crystal & space group & functional & shortest distance from Sb to its first shell of neighbours [Å] & longest distance from Sb to its first shell of neighbours [Å] \\
\hline
monoclinic ordered Ga₀.₇₅Al₀.₂₅Sb & Cm & DFT (PBEsol) & 2.643 & 2.669 \\
monoclinic Ga₃Al₃As₅Sb & Cm & DFT (r2SCAN) & 2.586 & 2.610 \\